Q: What does MACE-MPA-0 (machine-learned potential) give for TiSi2C2Sn [P3m1]?
A: The V/N is 15.5 Å³/atom.

Q: What does PBE give for Pt3NiGeSi3 [Pm] ((001) biaxial strain, ε = +1.6%)?
A: The V/N is 15.3 Å³/atom.

Task: estimate the PBE+D3(BJ) result for KLiTe2 [P63/mmc] (under 0.5 GPa).
Answer: V/N 32.5 Å³/atom

Q: What does PBEsol give for ScGaN2 [R-3m] (-3% [11-20] uniaxial strain)?
A: The V/N is 10.2 Å³/atom.

Task: estimate the PBE result for Ti8CN7 [Cmmm].
Answer: V/N 9.7 Å³/atom

Task: estimate the PBE result for LaScS3 [R3m] (under 4.5 GPa).
Answer: V/N 23.1 Å³/atom

Q: What does AM05 give for TiNiSi2 [Pmn21]?
A: The V/N is 12.6 Å³/atom.

Q: What does PBE give for PtAgIn4 [P4/mmm]?
A: The V/N is 24.3 Å³/atom.